When gas-phase negative ion formation via e⁻ + CH2FBr → CH2Br⁻ + F is calculated with CCSD(T)//ωB97X-D3(BJ) (remark: not checked against measurements), the thermochemical threshold energy at 0 K is 3.74 eV.

When the first intermediate in the aqueous cleavage of the Si-O bond of SiF3-OSi(NH2)3 (a cluster model of silicon oxynitride) by HF2⁻ (3 further explicit waters, etchant at 1 mol/L, associative path; at this point: adduct) is calculated with ωB97M-V/SMD//B3LYP-D4, the Si-O Wiberg bond order (bond to the leaving group) is 0.66, the intrinsic atomic orbital charge on the central Si is 2.00 e and the intrinsic atomic orbital charge on the leaving O is -1.02 e.

When SiHN(C(CH3)(NCH3))(CH3)* → Me-amd* + SiH* on the Ru/Si-terminated (110) surface of CsCl-type RuSi (Me-amd: N,N'-dimethylacetamidinate) is calculated with harmonic transition-state theory on rev-vdW-DF2 (remark: this method missed its lab check on barriers), the log10 of the forward rate constant in s⁻¹ (200 °C) is 7.6, the log10 of the forward rate constant in s⁻¹ (300 °C) is 8.4, the log10 of the forward rate constant in s⁻¹ (400 °C) is 9.0 and the log10 of the backward rate constant in s⁻¹ (300 °C, per site at unit coverages) is 10.1.

We ran r2SCAN meta-GGA on a Ga atom (neighbours O at 1.83, 1.85 and 1.94 Å; H at 1.59 Å; nearest metal Ga at 3.02 Å; 1.59 Å from the defect) at an O vacancy holding one H (charge +1; as H on metal; the missing O was bonded to 2 Ga and 1 Zn; nearest metals Ga at 1.8 Å, Zn at 2.0 Å, Ga at 2.7 Å, Zn at 3.1 Å and Zn at 3.6 Å) in a-InGaZnO4 (low density, 5.24 g/cc) (remark: such values missed their lab check; a learned potential made the glass) and found that its quadrupole coupling C_Q of ⁷¹Ga is 16.7 MHz and its field-gradient asymmetry η is 0.84.